## In2PAs (11-20) surface (space group R3m), 8.5 Å film
r2SCAN+D4 results
IP: 5.3 eV

## Hf-Ti compound HfTi2 (space group P-6m2)
PET-OMAD-S (machine-learned potential) results
average volume per atom: 18 Å³/atom

## Ga3AlO6 (gallium aluminum oxide) (space group R3), Si substitutional on Al (SiAl), 1 in 4
PBEsol results
substitution energy E_sub: 2.9 eV

## Ta2O2F3 (space group C2/c), neutral F vacancy (site 1 of 2), 28-atom cell
PBE results
remark: doubtful
density of electronic states g(E) within roughly 0.4 eV on either side of the Fermi level: 0.407 states/eV per atom